First-principles data

Cl5 O1 Rb2 Re1 [I4mm, #107] / r2SCAN+rVV10 shifted to the HSE06 gap / refractive index at 589 nm (E ⊥ c): 1.85 / refractive index at 589 nm for light polarized along c: 1.92
C12H11NO3S2 [P2_1, #4] / r2SCAN+rVV10 shifted to the HSE06 gap / n (λ = 589 nm, E at 8° to c): 1.66 / RI at 589 nm (almost normal to the bc plane): 1.89 / index of refraction for b-polarized light (589 nm): 1.96
N2 O1 Ti2 [P1, #1] / r2SCAN shifted to the HSE06 gap / refractive index at 589 nm in a direction 49° from the a axis: 3.29 / refractive index at 589 nm in a direction 44° from the a axis: 3.38 / refractive index at 589 nm in a direction 39° from the b axis: 3.41
Ca2 Hf1 O4 [Pbca, #61] / r2SCAN shifted to the HSE06 gap / refractive index along the a axis at 589 nm: 1.91 / index of refraction for b-polarized light (589 nm): 1.90 / refractive index at 589 nm for light polarized along c: 1.92
K3 O9 U2 Y1 [P-3m1, #164] / r2SCAN shifted to the HSE06 gap / refractive index at 589 nm (E ⊥ c): 2.03 / refractive index at 589 nm for light polarized along c: 2.04
Ni1 O4 Se1 [Pmn2_1, #31] / r2SCAN+U shifted to the HSE06 gap / refractive index along the a axis at 589 nm: 1.85 / index of refraction for b-polarized light (589 nm): 1.94 / refractive index at 589 nm for light polarized along c: 1.95
Cd1 Na2 Se4 U1 [P2/m, #10] / r2SCAN+rVV10 shifted to the HSE06 gap / refractive index (589 nm, nearly ⊥ ab plane): 2.33 / refractive index at 589 nm in a direction 8° from the a axis: 2.55 / index of refraction for b-polarized light (589 nm): 2.64
CuRhS2 [P21/m] / r2SCAN shifted to the HSE06 gap / index of refraction for b-polarized light (589 nm): 4.23 / refractive index at 589 nm in a direction 28° from the a axis: 4.58 / n (λ = 589 nm, E at 46° to c): 4.81
Y3AuO6 [P-1] / r2SCAN shifted to the HSE06 gap / refractive index at 589 nm in a direction 37° from the a axis: 1.96 / n (λ = 589 nm, E at 25° to c): 2.19 / refractive index at 589 nm in a direction 13° from the b axis: 2.27
NaPbVO5 [C2/c] / r2SCAN shifted to the HSE06 gap / RI at 589 nm (almost normal to the bc plane): 2.05 / index of refraction for b-polarized light (589 nm): 2.16 / n (λ = 589 nm, E at 9° to c): 2.20
P1 S4 Y1 [P2_1/c, #14] / r2SCAN+rVV10 shifted to the HSE06 gap / RI at 589 nm (almost normal to the bc plane): 2.30 / index of refraction for b-polarized light (589 nm): 2.38 / n (λ = 589 nm, E at 6° to c): 2.46
As1 Cs2 Mg2 Sb1 [P4mm, #99] / r2SCAN+rVV10 shifted to the HSE06 gap / refractive index at 589 nm (E ⊥ c): 3.10 / refractive index at 589 nm for light polarized along c: 2.94
H7 Sr3 Tc1 [P6_3/mmc, #194] / r2SCAN shifted to the HSE06 gap / refractive index at 589 nm (E ⊥ c): 2.18 / refractive index at 589 nm for light polarized along c: 2.15
Ag3 Mn1 O4 [C2/c, #15] / r2SCAN+U shifted to the HSE06 gap / index of refraction for b-polarized light (589 nm): 2.82 / refractive index at 589 nm in a direction 14° from the a axis: 2.86 / n (λ = 589 nm, E at 42° to c): 3.05
Ga1 H1 Ra1 Sn1 [P3m1, #156] / r2SCAN+rVV10 shifted to the HSE06 gap / refractive index at 589 nm (E ⊥ c): 4.85 / refractive index at 589 nm for light polarized along c: 4.08
B10 Ba2 H2 Na2 O19 [C2, #5] / r2SCAN shifted to the HSE06 gap / n (λ = 589 nm, E at 32° to c): 1.62 / index of refraction for b-polarized light (589 nm): 1.62 / refractive index at 589 nm in a direction 28° from the a axis: 1.65
Al1 Bi2 O6 Sc1 [P2_1/c, #14] / r2SCAN shifted to the HSE06 gap+SOC / index of refraction for b-polarized light (589 nm): 2.61 / refractive index (589 nm, nearly ⊥ ab plane): 2.66 / refractive index at 589 nm in a direction 10° from the a axis: 2.68
Br1 Cd2 Cl3 [Pm, #6] / r2SCAN+rVV10 shifted to the HSE06 gap / n(589 nm) for E ⊥ bc: 1.90 / refractive index at 589 nm for light polarized along c: 1.93 / index of refraction for b-polarized light (589 nm): 1.94
F2 Fr3 I1 [Immm, #71] / r2SCAN shifted to the HSE06 gap+SOC / refractive index along the a axis at 589 nm: 1.72 / index of refraction for b-polarized light (589 nm): 1.72 / refractive index at 589 nm for light polarized along c: 1.70
Al1 Ca1 O1 P1 [Pmc2_1, #26] / r2SCAN shifted to the HSE06 gap / refractive index along the a axis at 589 nm: 2.46 / index of refraction for b-polarized light (589 nm): 2.31 / refractive index at 589 nm for light polarized along c: 2.30
Co1 F6 Sr1 [C2/m, #12] / r2SCAN+U shifted to the HSE06 gap / refractive index at 589 nm in a direction 37° from the a axis: 1.73 / index of refraction for b-polarized light (589 nm): 1.77 / n (λ = 589 nm, E at 51° to c): 1.81
Ba1 Ga1 H4 I1 [C2/m, #12] / r2SCAN shifted to the HSE06 gap / refractive index at 589 nm in a direction 19° from the a axis: 1.96 / index of refraction for b-polarized light (589 nm): 1.97 / n (λ = 589 nm, E at 18° to c): 1.98
Cl6 K3 Np1 [P2_1/c, #14] / r2SCAN+rVV10 shifted to the HSE06 gap / n (λ = 589 nm, E at 28° to c): 1.61 / refractive index at 589 nm in a direction 61° from the a axis: 1.62 / index of refraction for b-polarized light (589 nm): 1.63
Mg1 S6 Sn2 Tl2 [C2/m, #12] / r2SCAN+rVV10 shifted to the HSE06 gap / index of refraction for b-polarized light (589 nm): 2.84 / refractive index at 589 nm in a direction 4° from the a axis: 2.92 / refractive index (589 nm, nearly ⊥ ab plane): 3.40
Pb4CdTe5 [I4/mmm] / r2SCAN+rVV10 shifted to the HSE06 gap / refractive index at 589 nm (E ⊥ c): 6.84 / refractive index at 589 nm for light polarized along c: 6.52
LiAc(CN2)2 [P21/m] / r2SCAN shifted to the HSE06 gap / index of refraction for b-polarized light (589 nm): 1.78 / refractive index at 589 nm in a direction 29° from the a axis: 2.03 / n (λ = 589 nm, E at 40° to c): 2.22
Mg1 O3 S1 [P2_1/c, #14] / r2SCAN shifted to the HSE06 gap / n (λ = 589 nm, E at 3° to c): 1.66 / index of refraction for b-polarized light (589 nm): 1.67 / RI at 589 nm (almost normal to the bc plane): 1.74
Ag1 Bi1 O8 W2 [C2/m, #12] / r2SCAN shifted to the HSE06 gap+SOC / index of refraction for b-polarized light (589 nm): 2.33 / n (λ = 589 nm, E at 25° to c): 2.34 / refractive index at 589 nm in a direction 13° from the a axis: 2.46
Ge1 P2 Sr1 [I-42d, #122] / r2SCAN shifted to the HSE06 gap / refractive index at 589 nm (E ⊥ c): 3.51 / refractive index at 589 nm for light polarized along c: 3.25
C12H10FN3O [P2_1, #4] / r2SCAN+rVV10 shifted to the HSE06 gap / n (λ = 589 nm, E at 4° to c): 1.84 / RI at 589 nm (almost normal to the bc plane): 2.15 / index of refraction for b-polarized light (589 nm): 2.22
Al1 Rh1 Se3 [Pnma, #62] / r2SCAN shifted to the HSE06 gap / refractive index along the a axis at 589 nm: 3.31 / index of refraction for b-polarized light (589 nm): 3.54 / refractive index at 589 nm for light polarized along c: 3.28
Cd1 Ce2 N2 Te2 [P4_2/nmc, #137] / r2SCAN shifted to the HSE06 gap+SOC / refractive index at 589 nm (E ⊥ c): 3.76 / refractive index at 589 nm for light polarized along c: 3.84